Calculations on the (10-10) face of ZrN (zirconium nitride) in P6_3/mmc (thickness t = 8.2 Å) with MACE-MPA-0 (machine-learned potential) yield a surface formation energy of 1.7 J/m^2. Measurements on Fe (Im-3m) find a mean surface energy of 2 J/m² (rounded value). With PET-OMat-S (machine-learned potential), we obtain for the bcc iron(001) surface (thickness t = 9.9 Å) a surface formation energy of 2.7 J/m^2. With PET-MAD-S 1.6 (machine-learned potential), we obtain for the CuTh2(101) surface in I4/mcm (thickness t = 4.4 Å) a surface formation energy of 1.3 J/m^2. Calculations on the (10-10) face of CsCdBr3 (cesium cadmium bromide) in P6_3/mmc (thickness t = 19.8 Å) with r2SCAN yield a surface formation energy of 0.1 J/m^2. With EAM (force field), we obtain for the h-Al2Ti(100) surface (thickness t = 9.8 Å) a surface formation energy of 1.0 J/m^2. With rev-vdW-DF2, we obtain for the Sc4YN5(100) surface in C2/m (thickness t = 18.8 Å) (remark: doubtful: it includes the strain energy of another functional's geometry) a surface formation energy of 3.1 J/m^2. Calculations on the tetragonal germanium dioxide(100) surface (thickness t = 8.9 Å) with r2SCAN yield a surface formation energy of 1.2 J/m^2. Calculations on the FeMoP(010) surface in Pnma (thickness t = 7.3 Å) with PBE (remark: doubtful: it includes the strain energy of another functional's geometry) yield a surface formation energy of 2.8 J/m^2. Calculations on the AlCo2Nb(110) surface in P4/mmm (thickness t = 4.0 Å) with MACE-MPA-0 (machine-learned potential) yield a surface formation energy of 2.0 J/m^2. With PW91, we obtain for the PbCd(11-20) surface in P-6m2 (thickness t = 10.2 Å) a surface formation energy of 0.4 J/m^2. With PBEsol, we obtain for the 2H-copper gallium oxide(11-20) surface in P6_3/mmc (thickness t = 7.4 Å) a surface formation energy of 1.1 J/m^2. With PBEsol, we obtain for the (11-20) face of Ba2N (dibarium nitride) in R-3m (thickness t = 9.9 Å) a surface formation energy of 0.4 J/m^2.